Within r2SCAN+rVV10, a Ta2Te3 (20-1)/magnesium hydride (101) junction is found to have a minimum atom–atom distance between film and substrate of 2.80 Å and an interface dipole potential step ΔV of -0.19 eV.
Within HSE06, Ge in place of Si at the interface of TiSi(101) on Si(001) (1.69×10¹⁴ per cm²) (remark: an idealized interface; the same calculation in r2SCAN failed its lab check) is found to have a Φ_Bn of 0.58 eV and a Schottky barrier height for holes of 0.58 eV.
the lead titanate–calcium zirconate heterointerface, pseudomorphic on PbTiO3(001) was studied in a dielectric-dependent hybrid + SOC, where its valence band step from CaZrO3 to PbTiO3 equals 1.441 eV, its theoretical band gap of PbTiO3 equals 2.467 eV and its theoretical band gap of CaZrO3 equals 6.221 eV.
Within r2SCAN+rVV10, a bismuth (0001)/barium aluminate (0001) junction (remark: this method failed a lab check: work of separation) is found to have a work per unit area to separate the interface into two free surfaces of 0.42 J m-2.
Within r2SCAN, WRh3 on Ge(111) is found to have a specific interfacial energy of 0.02 J m-2.
Within r2SCAN+rVV10, barium (110) deposited on ZrO2-terminated barium zirconate (001) (cubic perovskite structure) (remark: this method failed a lab check: a work of adhesion's change between two substrates) is found to have a reversible work per unit area to separate the interface into two free surfaces of 1.54 J m-2, a work of adhesion (capped at twice the metal surface energy) of 0.80 J m-2 and a Young's contact angle of 0 degrees.
Within r2SCAN+rVV10 with HSE06 band edges, the tungsten diselenide (0001)/silver zinc tin sulfide (001) interface is found to have a valence band step from Ag2ZnSnS4 to WSe2 of 0.15 eV and a conduction band step from Ag2ZnSnS4 to WSe2 of 0.24 eV.
Within r2SCAN+rVV10 with HSE06 band edges, the zinc silicon arsenide (110)/Ga2AsP (100) [zincblende (110)] interface (remark: not checked against measurements) is found to have a valence band step from Ga2AsP to ZnSiAs2 of 0.04 eV and a conduction band step from Ga2AsP to ZnSiAs2 of -0.02 eV.
Within r2SCAN+rVV10, an AlInAs2 (100) [zincblende (110)]/ferroelectric orthorhombic zirconia (110) junction is found to have a work per unit area to separate the interface into two free surfaces of 1.24 J m-2, a minimum atom–atom distance between film and substrate of 1.78 Å and an interface dipole potential step ΔV of 1.94 eV.
Within r2SCAN+rVV10 with HSE06 band edges, the protactinium nitride (100)/lanthanum nitride (100) contact (remark: this method failed a lab check: a barrier's change between two metals on one substrate) is found to have an E_c − E_F at the interface of -0.80 eV and an E_F − E_v at the interface of 1.44 eV.
GaSb/Al0.75Ga0.25Sb on GaSb(001) was studied in HSE06 + SOC, where its conduction band step from GaSb to Al0.75Ga0.25Sb equals 0.428 eV, its valence band step from Al0.75Ga0.25Sb to GaSb equals 0.333 eV, its theoretical band gap of GaSb equals 0.589 eV and its theoretical band gap of Al0.75Ga0.25Sb equals 1.350 eV.
iridium (001) deposited on aluminum fluoride (11−20) (rhombohedral trifluoride structure) was studied in r2SCAN+rVV10 (remark: this method failed a lab check: a work of adhesion's change between two substrates), where its reversible work per unit area to separate the interface into two free surfaces equals 0.41 J m-2, its work of adhesion (capped at twice the metal surface energy) equals 0.41 J m-2 and its Young's contact angle equals 152 degrees.